PdAuF$_{4}$ (No. 15) was studied in DFT-HSE06, where its theoretical band gap equals 0.00 eV.